Calculated properties

[PBEsol] Al2MoCr3V6 (I4mm): D(E) averaged from about 0.4 eV below to about 0.4 eV above E_F = 0.885 states/eV per atom, G_VRH = 72.30 GPa, E_Hill = 193.2 GPa, maximum zone-centre vibrational frequency of the computational cell = 376.1 1/cm, energy relative to the composition-weighted average of V3Cr2Al and V3Mo2Al in their P4/mmm forms = 13.13 meV atom⁻¹, ν_VRH = 0.336